Computed values

When the reaction In(CH3)2* → InCH3* + CH3* (decomposition of an adsorbed fragment; the group's CH3 moves to a surface As atom that is bonded to its site, and its In atom bonds to a surface As atom that is two bonds from its site) at a threefold atom at the trench's edge and the dimer atom that it bears (Ga-CH3 and As-In(CH3)2) on otherwise clean GaAs(001)-β2(2×4) (2.55 nm² cell) is calculated with RPBE//r²SCAN+rVV10 (remark: not checked against measurements; the surface rearranged as it relaxed), the energy of reaction to the product, lowest-energy site found is -0.02 eV.
When the reaction HCOOH* → HCO* + OH* on Ru(0001) precovered with 1.3 cod per nm² (1.59 nm² cell, cod: 1,5-cyclooctadiene) is calculated with rev-vdW-DF2 (remark: this method missed its lab check on clean surfaces' barriers; the clean surface's cell may differ in width), the change in transition-state energy from the clean surface, with both energies relative to the gas is 0.01 eV.
We ran RPBE on diffusion of the pair of substitutional Cl and a vacancy on Al sites along the Σ3 (112)[1-10] symmetric tilt grain boundary in CsCl-type RhAl (remark: not checked against measurements) and found that its energy change on moving the defect from bulk RhAl to the boundary (negative if energetically favourable) is -1.06 eV.
When the reaction Si-H* + MgCp2 → Si-C5H5* + MgH(C5H5) (ligand's swap with surface hydrogen) on H-terminated Si(100)-(2×1) with one H per dimer atom (1.18 nm² supercell) is calculated with r²SCAN+rVV10 (remark: its k-points omit Γ, so the gap may be too wide), the vacuum-referenced LUMO level of the slab after the step and desorption of any gaseous product is -3.49 eV.
We ran DD-PBE0 on HSE06 geometries on the C-K pair (C_Si–K_i) in α-quartz silica (P3221, trigonal) (charge 0, spin 1/2, about C1 symmetry, nucleus: K with 7 O at 2.35 to 2.80 Å and 1 C at 3.04 Å, part of the defect, 3.04 Å from the atom with the most spin) and found that its C_Q(³⁹K) is -5.92 MHz and its N↑ − N↓ in the atom's Voronoi cell is 0.003 electrons.
We ran GGA-PBEsol on randomly placed Zn atoms on Si sites in NiSi (Pnma) (3.1 per 100 lattice sites, or 6% of the Si sites) and found that its volumetric mass density is 6.24 g/cm3 and its volume change relative to the perfect crystal with the same number of lattice sites (uncertainty at least 0.5 percentage points) is 0.2 %.
When an H atom (neighbours In at 1.94 Å (which has 5 O), In at 1.99 Å (5 O); nearest O at 2.71 and 2.74 Å) at an O vacancy holding two H (charge 0; as two H on metals; the missing O was bonded to 4 In; nearest metals In at 2.1 Å, In at 2.2 Å, In at 2.4 Å, In at 2.6 Å and In at 3.8 Å) in non-crystalline In–Ga–Zn oxide with [In]:[Ga]:[Zn] = 3:1:1 is calculated with LAK on r²SCAN geometries (remark: such values missed their lab check, which had only other elements; a learned potential made the glass; the structure isn't a minimum in HSE06), the ²H quadrupole coupling constant C_Q is 0.052 MHz and the quadrupolar asymmetry parameter η_Q is 0.19.
We ran HSE on an As substitutional on Al (AsAl) in alpha-alumina (R-3c, rhombohedral) (spin magnetic moments of 1 and 0 μB in charge states -3 and -4, respectively, metastable in charge state -3) (remark: one charge is never the lowest (negative U); an unsure charge correction) and found that its configuration coordinate displacement ΔQ for the -3/-4 transition is 5.21 amu^½ Å and its maximum displacement of any atom between the q = -3 and q = -4 geometries is 0.55 Å.